Calculated properties

RPA+ on r2SCAN's orbitals run on monoclinic HfO₂, copper hopping between interstitial positions, q = +2, unpaired electrons: 1 (remark: this method missed its lab check) finished: barrier to long-range migration in 3D = 3.28 eV
r2SCAN+U run on NaVSi₂O₆ pyroxene(110) surface, O termination above VO, from the bulk band edges finished: E_vac − E_CBM = 3.9 eV
DFT-HSE06 run on FeGaF₆(011̄2) surface in R3̄, half a plane of F termination above 2 F, FeGa, 2 F and 2 F, from the bulk band edges finished: E_vac − E_CBM = 6.6 eV
DFT-r2SCAN run on white tin (Sn) finished: NN Sn–Sn separation = 3.05 angstrom
DFT-r2SCAN run on Ti₃CuO(010) surface in Cmcm, half a plane of O termination above Ti finished: WF = 3.8 eV
DFT-HSE06 run on Sr₃GaRhO₆(101̄1) surface in R3̄c, half a plane of Rh termination above O, from the bulk band edges finished: valence band maximum below the vacuum level = 4.6 eV
DFT-r2SCAN run on TaNiGe(100) surface in Pnma, Ta termination above Ni finished: WF = 4.2 eV
r2SCAN with HSE06 band edges run on AuOF in R3̄, sulfur on the oxygen site, in equilibrium with the phases into which the crystal would decompose finished: defect formation enthalpy with the Fermi energy at midgap = 4.16 eV
DFT-r2SCAN run on NiPt₃Si₄ in P2₁/m, isolated Sr impurity (remark: it replaces Si; with a chemical potential of -0.37 eV for the replaced atom) finished: ΔH_sol (elemental solute reference) = 0.97 eV
DFT-r2SCAN run on Ca₅Zn₂In(001) surface in I4/mcm, half a plane of In termination above 2 Ca finished: WF = 3.4 eV
DFT-HSE06 run on Y₂ZnSe₄ spinel, lithium on the zinc site finished: E(-/0) - E_VBM = 0.05 eV, E_CBM - E(-/0) = 1.01 eV
DFT-r2SCAN run on CaTi₅O₁₁ in Pnma finished: atomic volume = 12 Å3/atom